{"formula": "orthorhombic AsO₂", "sg": "Pnma", "xc": "LDA", "computed bandgap [eV]": 3.67}
{"formula": "cubic Mn₂Rh₆B", "sg": "Fm3̄m", "xc": "r²SCAN+rVV10", "computed bandgap [eV]": 0.00}
{"formula": "monoclinic Tl₂SnF₂Br₄", "sg": "C2/m", "xc": "HSE06", "computed bandgap [eV]": 3.14}
{"formula": "K2SnSeTe", "sg": "P21/m", "xc": "HSE06", "computed bandgap [eV]": 1.24}
{"formula": "triclinic LiCuHPS₄", "sg": "P1", "xc": "HSE06", "computed bandgap [eV]": 2.94}
{"formula": "tetragonal La₃Fe₂B₂N₃", "sg": "I4/mmm", "xc": "PBEsol", "computed bandgap [eV]": 0.00}
{"formula": "rhombohedral PbZrO₃", "sg": "R3c", "xc": "r²SCAN", "computed bandgap [eV]": 3.50}
{"formula": "GdBi", "sg": "Fm-3m", "case": "(001) surface, 12.6 Å film", "xc": "WC", "computed bandgap [eV]": 0.00}
{"formula": "monoclinic GaVO₄", "sg": "P2/c", "xc": "SCAN+rVV10", "computed bandgap [eV]": 1.88}
{"formula": "Hg4SrZn3O8", "sg": "R-3m", "xc": "PBE0", "computed bandgap [eV]": 3.25}
{"formula": "tetragonal InAl₂As₂Sb(100) surface", "sg": "I4̄m2", "case": "8.5 Å film", "xc": "HSE03", "computed bandgap [eV]": 1.30}
{"formula": "orthorhombic FeCoPI", "sg": "Pmm2", "xc": "r²SCAN+rVV10", "computed bandgap [eV]": 0.00}
{"formula": "orthorhombic Sc₂IrCoGa₄(010) surface", "sg": "Amm2", "case": "8.1 Å film", "xc": "HSE06", "computed bandgap [eV]": 0.00}
{"formula": "triclinic ordered ReS₁.₅Se₀.₅", "sg": "P1̄", "xc": "N12-SX", "computed bandgap [eV]": 1.63}
{"formula": "trigonal BaSrPt", "sg": "P3m1", "xc": "HSE06", "computed bandgap [eV]": 0.00}
{"formula": "trigonal Mg₆SeS₂Te₃", "sg": "P31m", "xc": "DD-r²SCANH", "computed bandgap [eV]": 3.19}
{"formula": "rhombohedral SrBi₂ZrO₆", "sg": "R3", "xc": "DD-RSH-CAM", "computed bandgap [eV]": 4.81}
{"formula": "orthorhombic CaIn₂SnBi₂(110) surface", "sg": "Pmc2₁", "case": "12.7 Å film", "xc": "HSE06", "computed bandgap [eV]": 0.00}
{"formula": "Au₂Zn₂Al", "case": "(010) surface slab, about 14 Å thick (on the ordered crystal's own axes), with Pd for the outermost Au", "xc": "WC", "computed bandgap [eV]": 0.00}
{"formula": "hexagonal SnAsSe₃", "sg": "P6₃mc", "xc": "rev-vdW-DF2", "computed bandgap [eV]": 0.00}
{"formula": "TaW4Ir5", "sg": "P4/mmm", "case": "(110) surface, 3.9 Å film", "xc": "optB88-vdW", "computed bandgap [eV]": 0.00}
{"formula": "trigonal Co₂Ga₂Sn", "sg": "P3̄m1", "xc": "r²SCAN+rVV10", "computed bandgap [eV]": 0.00}
{"formula": "RhAs2", "sg": "P21/c", "xc": "HSE06", "computed bandgap [eV]": 0.74, "measured": "optical gap = 1.15 eV (300 K, direct)"}
{"formula": "tetragonal LaZnPO", "sg": "P4/nmm", "xc": "r²SCAN", "computed bandgap [eV]": 0.91, "measured": "band gap = 1.5 eV (approximate)"}
{"formula": "CaPd4In2", "sg": "I4/mcm", "case": "(101) surface, 11.6 Å film", "xc": "PBEsol", "computed bandgap [eV]": 0.00}
{"formula": "trigonal ordered Ga₀.₇₅Al₀.₂₅P₀.₂₅As₀.₇₅(112̄0) surface", "sg": "P3m1", "case": "7.9 Å film", "xc": "PBEsol", "computed bandgap [eV]": 1.43}
{"formula": "tetragonal ZrTaSi(001) surface", "sg": "I4/mmm", "case": "7.3 Å film", "xc": "HSE03", "computed bandgap [eV]": 0.00}
{"formula": "orthorhombic Ti₃GeC", "sg": "Cmcm", "xc": "LDA", "computed bandgap [eV]": 0.00}
{"formula": "tetragonal SrRhAuGa₂(110) surface", "sg": "P4/nmm", "case": "4.4 Å film", "xc": "HSE06", "computed bandgap [eV]": 0.00}
{"formula": "Sr6Pt2Au", "sg": "P-31m", "case": "(10-11) surface, 9.5 Å film", "xc": "SOGGA", "computed bandgap [eV]": 0.00}
{"formula": "BaMg₂Au", "case": "(001) surface slab, about 13 Å thick (on the ordered crystal's own axes), with Li for the outermost Mg", "xc": "SG4", "computed bandgap [eV]": 0.00}
{"formula": "monoclinic Fe₂Co₂Al₇(010) surface", "sg": "C2/m", "case": "7.4 Å film", "xc": "HSE06", "computed bandgap [eV]": 0.00}